When thermal-mode ALD Ru on Ru(0001) (precursor: Ru(CH2C(CH3)C(CH3)CH2)(CO)3, co-reactant: H2) (doses: 10 Pa for 2 s then 100 Pa for 10 s, with 5 s purges, dmbd: 2,3-dimethylbutadiene) is calculated with a mean-field microkinetic model on rev-vdW-DF2 (worse than guessing on published processes) (remark: this model missed its lab check; the model has no sink for the precursor's carbon, so any that stays limits growth; no growth of Ru, with solid C favoured; that may be false, as this functional puts deposition too far uphill; not yet steady), the net areal density of Ru atoms added per cycle at 100 °C is 0.00 atoms/nm².